Computed values

## Ga2HfS4 (space group P3m1)
r2SCAN+rVV10 results
calculated density: 4.78 g/cm^3
decomposition energy (negative if stable): 4 meV/atom
E_coh: 4.79 eV atom⁻¹

## rhombohedral N₂₄Ta₇Ti₉ (space group R3̄, no. 148)
r2SCAN results
calculated density: 7.66 g/cm^3
decomposition energy (negative if stable): 86 meV/atom
E_coh: 6.72 eV atom⁻¹
DOS at the Fermi level: 0.22 per eV per atom

## rhombohedral ordered W₀.₇₅Mo₀.₂₅As₂Te₂ (space group R3m, no. 160)
optB86b-vdW results
calculated density: 7.46 g/cm^3
decomposition energy (negative if stable): 30 meV/atom

## trigonal AlFe₂ (space group P3̄m1, no. 164)
r2SCAN results
calculated density: 6.24 g/cm^3
E_coh: 4.44 eV atom⁻¹
DOS at the Fermi level: 0.928 per eV per atom